First-principles data

formula & space group & case & theory & remark & result \\
\hline
O vacancy holding one H in amorphous In-Ga oxide (In:Ga = 1:5) & - & 0 charge state, H–Ga and H–In bond lengths 1.72 and 1.84 Å, shortest H···O distance 2.38 Å & DFT (r2SCAN) & a learned potential made the glass & Bader charge on H -0.43 e \\
isolated Nb⁰–In⁰ atom pair & - & lowest electronic state found, classical scattering, repulsive part of the potential, vs. center-of-mass energy & scalar-relativistic ωB97M-V & not checked against measurements & elastic momentum-transfer cross section Q$_m$ at 100 eV 5.24 Å²; elastic momentum-transfer cross section Q$_m$ at 300 eV 3.27 Å²; elastic momentum-transfer cross section Q$_m$ at 1000 eV 1.84 Å²; elastic momentum-transfer cross section Q$_m$ at 3000 eV 0.995 Å² \\
Ta at the Σ3 (112)[1-10] symmetric tilt grain boundary (coherent twin) in bcc Mo & - & substituting for Mo, 1.37 solute atoms per nm² & LAK + Landauer transport & the same calculation in r2SCAN missed its lab check on pure metals' clean boundaries; the solute hardly binds there; the solute's site lies off the boundary plane; may not be converged & ΔRA relative to the clean boundary 0.042 fΩ m²; specific resistance (resistance × area) 0.718 fΩ m²; average reflection probability R 45.3 %; Landauer–Büttiker conductance per unit area 0.6307 ×10¹⁵ S/m² \\
Si(100)-(2×1) slab with one OH at the same end of every dimer in a row and one H at the opposite end & - & surface Si atom (bonded to 3 Si, and to C of the adsorbate; 1.5 Å below the adsorbate-free surface's top heavy atom) beside reacted AlMe3 (split into C2H7AlO (with OH from the slab, on O) and CH3 (on Si)), adsorption density 0.85 nm⁻² & r²SCAN+rVV10 & other products may be lower & min. Si-Si bond distance 2.36 Å; upper end of the Si–Si bond-length range 2.41 Å; interatomic distance of the Si-C bond (substrate to adsorbate) 1.88 Å \\
isolated Cu adatom on Ru(0001) under 3% biaxial compressive strain & - & - & DFT (PBEsol) & not checked against measurements & hopping barrier along the easiest diffusion direction 0.107 eV \\
amorphous In-Zn-O with In:Zn = 2:1 & - & Zn atom (bonded to 4 O; 2.98 Å from the defect) at an O vacancy holding two H (charge +2; as one H on metal and a hydroxyl; the missing O was bonded to 4 In; nearest metals In at 2.1 Å, In at 2.2 Å, In at 2.7 Å, In at 3.1 Å and In at 3.5 Å) & LAK on r²SCAN geometries & such values missed their lab check; a learned potential made the glass & zinc-67 quadrupolar coupling C_Q 21.8 MHz \\
equilibrium [TeOF$_5$]⁻(aq) + H$_2$O ⇌ [TeOF$_5$(OH)]²⁻(aq) + H⁺(aq) & - & - & ωB97M-V/C-PCM//B3LYP-D4 with no outer waters and a literature proton hydration energy & the same calculation in ωB97M-V/SMD missed its lab check & −log K$_a$ at 25 °C 16.4 \\
oxygen vacancy (V_O) close to the interface of ZnO(11-20) with amorphous Al$_2$O$_3$ & - & 2.3 Å into the ZnO from interface 1, total charge +1, reaction: H in the O vacancy → the vacancy + H on a nearby anion & r²SCAN + harmonic transition-state theory & one path at one site in one model; the products have a lower arrangement; only H's modes are counted; no tunnelling; not checked against measurements & hydrogen/deuterium rate ratio of the back reaction at 125 °C 4.5; hydrogen/deuterium rate ratio of the back reaction at 400 °C 2.5 \\
α-cristobalite SiO2(101) with 4.9 single silanols per nm² & - & Hf atom (in C7H10HfN; bonded to N and 6 C, and to 2 O of the surface) of the adsorbed product of the step O-Hf(C5H5)(NMe2)2* → O-Hf(C5H5)(NMeCH2)* + HNMe2 (earlier: HfCp(NMe2)3 binds at O-H and loses NMe2 as HNMe2), coverage 0.61 per nm² & PBEsol ΔSCF on r²SCAN+rVV10 geometries & not checked against measurements; the product may have lower forms; less sure for a transition metal in a compound & Hf 4f7/2 binding energy shift with respect to Hf coordinated by 3 N and 5 C in gas-phase CpHf(NMe2)3 0.65 eV \\
amorphous InGaZnO4 of low density (4.75 g/cm³) & - & O atom (bonded to 1 In, 1 Ga and 1 Zn; 3.71 Å from the defect) at an O vacancy holding one H (charge -1; as H on metal; the missing O was bonded to 2 In, 1 Ga and 1 Zn; nearest metals Zn at 2.1 Å, Ga at 2.2 Å, In at 2.6 Å, Ga at 3.2 Å and In at 3.2 Å) & DFT (r2SCAN) & not checked against measurements; a learned potential made the glass; it may ionize in a larger cell; metals trap two of the electrons, and in HSE06 such forms are almost never as stable as charge +1; includes a lasting rearrangement of the glass; without the cell's charged background, about 0.2 eV higher per unit of positive charge; with the core hole its sign may differ & initial-state O 1s core-level shift (CLS) from the mean O binding energy in the defect-free film -0.34 eV; initial-state O 1s core-level binding energy shift relative to the same atom in the defect-free structure -0.07 eV \\
SiCl3N(C(CH3)(NCH(CH3)2))(CH(CH3)2) adsorbed on Si-terminated CoSi2(111) & - & - & detailed balance with unit sticking on optB88-vdW//rev-vdW-DF2 & the same calculation in rev-vdW-DF2 missed its lab check on binding energies; a lower, chelated state may have been missed & log10 of the desorption rate constant in s⁻¹ at 200 °C 12.0; log10 of the desorption rate constant in s⁻¹ at 300 °C 13.0; log10 of the desorption rate constant in s⁻¹ at 400 °C 13.7 \\
H-loss channel forming SiO(OH)⁻ in DEA to gaseous Si(O)H(OH) & - & - & PBE0-D3(BJ)//ωB97X-D3(BJ) & not checked against measurements & thermodynamic energy threshold E$_{thr}$ at 0 K 1.14 eV \\
a-Si$_3$N$_4$ with 4.3 NH$_2$/nm² and 4.3 NH/nm² & - & tricarbonyl(1,3-cyclohexadiene)ruthenium adsorbed on a full inhibitor layer of butanal (bound by butanal → C4H8O*; 0.9 per nm²), in-plane cell area 1.16 nm² & transition-state theory on rev-vdW-DF2//r²SCAN+rVV10 & not checked against measurements; one patch of a glass that a learned potential made; the slab has a lower form; with estimated vibrations & Arrhenius activation energy for molecular desorption (250 °C) 0.59 eV; log10 of the molecular desorption rate constant in s⁻¹ at 150 °C 11.1; log10 of the molecular desorption rate constant in s⁻¹ at 250 °C 12.4 \\
NbIr & No. 51 & r²SCAN geometry, b < c < a setting & DFT (PBEsol) & - & specific Sharvin conductance, (001) plane 0.830 ×10¹⁵ S/m²; specific Sharvin conductance, (100) plane 0.704 ×10¹⁵ S/m²; specific Sharvin conductance, (010) plane 0.965 ×10¹⁵ S/m²; specific Sharvin conductance, (110) plane 0.973 ×10¹⁵ S/m²; specific Sharvin conductance, (101) plane 0.839 ×10¹⁵ S/m²; specific Sharvin conductance, (011) plane 1.01 ×10¹⁵ S/m² \\
zinc-blende gallium phosphide & - & As substitutional on P ($\mathrm{As_{P}}$), charge state q = 0 & PBEsol (partly with r²SCAN force constants) + T-matrix and Boltzmann transport & the same calculation in r2SCAN missed its lab check & defect density threshold for 10% suppression of κ$_{ph}$ at room temperature 1.1e+19 per cm³; defect density threshold for 50% suppression of κ$_{ph}$ at room temperature 2.2e+20 per cm³ \\
gas-phase reaction GaHI2 → GaI2 + H & - & - & CCSD(T)//PBE0-D3(BJ) & not checked against measurements & enthalpy of bond dissociation at 298 K 306.5 kJ mol⁻¹ \\
isolated Be⁰–Sn⁰ atom pair & - & lowest-energy spin-unrestricted solution found & scalar-relativistic r²SCAN & - & expectation value of the S² operator with the atoms 0.125 Å apart 0.00; expectation value of the S² operator with the atoms 0.15 Å apart 0.00; expectation value of the S² operator with the atoms 0.2 Å apart 0.00; expectation value of the S² operator with the atoms 0.25 Å apart 0.00; expectation value of the S² operator with the atoms 0.3 Å apart 0.00; expectation value of the S² operator with the atoms 0.35 Å apart 0.00 \\
HZO & No. 7 & Cu substitutional on Hf ($\mathrm{Cu_{Hf}}$), net magnetization 1 μB (q = -2), 0 μB (q = -3) & DD-r²SCAN & the host also self-traps holes; such barriers missed their lab check, and real ones can be far lower & Marcus barrier for hole capture in charge state -3 2.26 eV \\
In-Ga-Zn oxide (amorphous, 2:1:2 metal atomic ratio) & - & O atom (bonded to 1 In, 1 Ga and 1 Zn at 1.80 to 2.08 Å), melt-quench model no. 2, without defects & LAK on r²SCAN geometries & such values missed their lab check; a learned potential made the glass & ¹⁷O C_Q -5.16 MHz \\
carbon-doped oxide (SiCOH) with two CH3 for every three Si (amorphous Si$_{27}$C$_{18}$O$_{45}$H$_{54}$ model) & - & one NO molecule, at rest in the deepest energy well of a single cell, centered 2.52 Å from the closest atom of the undisturbed matrix, with a closest contact of 2.68 Å between N and O & r²SCAN+rVV10 & the glass is a bond-switching model; the search can miss sites where the gas takes an electron or reacts; a structure isn't fully relaxed & molecular Bader charge -0.03 e; fraction of the free-molecule spin retained on the molecule 0.97; length of the intramolecular bond (r$_{intra}$) 1.167 Å; greatest distance moved by any atom of the glass 2.33 Å; deformation energy of the glass 0.05 eV \\
Bi single atom + V_S(top) in free-standing 1T-ZrS$_2$ monolayer & - & at its adsorption site for approach from above & r²SCAN+rVV10 & - & Bader charge on the Bi atom -0.40 e; m$_{Hirshfeld}$(Bi) 0.52 μB; net spin moment 1 μB; shortest Bi–Zr distance d$_{min}$ 3.06 Å \\
(Mg, Si)-codoped w-Al$_{0.75}$Sc$_{0.25}$N with Mg on 4.17% and Si on 4.17% of cation sites & - & zero stress, one Al$_{32}$Sc$_{12}$Si$_2$Mg$_2$N$_{48}$ special quasirandom structure (SQS), single-domain & DFT (LDA) & the same calculation in r2SCAN+rVV10 missed its lab check & piezo coefficient d33 19.7 pm/V; piezo coefficient d31 -7.2 pm/V; piezo coefficient d15 -3.0 pm/V; thin-film piezoelectric coefficient d33,f along c, substrate-clamped 11.09 pm/V \\
aqueous cleavage of the B-N bond of B(OH)2-NHB(NH2)2 (a cluster model of boron nitride) by H3PO4 & - & extra explicit waters: 3, etchant: 1 M, mechanism: associative & ωB97M-V/SMD//B3LYP-D4 & this method missed its lab check & effective activation Gibbs energy at 25 °C (maximum rise above the lowest preceding minimum, reactants included) 37.0 kJ mol⁻¹; log10 of the per-bond transition state theory rate in s⁻¹ at 25 °C in 1 M etchant 6.3; log_10 of the per-bond second-order Eyring rate constant (M⁻¹ s⁻¹) at 25 °C in the dilute limit 6.3 \\
clean Si(001)-2×1, with one C atom just under the site & - & reaction SiH3CH3(g) → SiH2CH3* + H* (dissociative adsorption) at the two atoms of one dimer (bare Si and bare Si), 2.36 nm² cell & r²SCAN+rVV10 & - & interatomic distance of the newly created Si-Si bond in the reaction product 2.35 Å; length of the newly formed H-Si bond in the product 1.49 Å \\